Simulation summary

[r2SCAN meta-GGA] Al4HfZr2C6 (R-3m), neutral Al-on-Hf antisite, 52-atom cell, from the pure elements: formation energy = 4.20 eV